Simulation summary

According to HSE06 on r²SCAN geometries, an O atom (bonded to 2 In and 1 Ga; 2.76 Å from the defect) at an O vacancy holding two H (charge +2; as one H on metal and a hydroxyl; the missing O was bonded to 3 In; nearest metals In at 1.8 Å, In at 2.3 Å, In at 2.3 Å, In at 3.2 Å and In at 3.6 Å) in a-InGaZnO (In:Ga:Zn = 10:1:1) (remark: such values missed their lab check; a learned potential made the glass) has a quadrupole coupling C_Q of ¹⁷O of 6.39 MHz.

According to optB86b-vdW on r²SCAN geometries, Mn on W's site in WC (P-6m2) (rich limits set by the pure elements or spontaneous vacancies, ignoring other compounds) (remark: not checked against measurements) has a solution energy (W-rich, Mn from bulk Mn) of 1.09 eV and a solution energy (C-rich, Mn from bulk Mn) of 0.60 eV.